1. hexagonal KCaScF6 (#174): HSE06 (remark: without LO-TO splitting) top optical phonon 436 cm⁻¹
2. InGa3N4 (P-4m2), +2.25% uniaxial strain along [100], other dimensions held: PBEsol energy relative to the unstrained cell 5.383 meV/atom, uniaxial stress, positive in tension 6.796 GPa
3. tetragonal BaHfN2 (#129): PBEsol (remark: without LO-TO splitting) top optical phonon 706 cm⁻¹
4. monoclinic SrScCuTe3 (#11): HISS+SOC calculated band gap 1.01 eV